Simulation summary

Fe6BSi2 (space group #189) by PBEsol+SOC => net spin moment 1.35 μ_B/atom
ordered Hf1.5Ti0.5Fe (space group #38), on the lattice of Hf3TiRu2 by rVV10 => net spin moment 0.17 μ_B/atom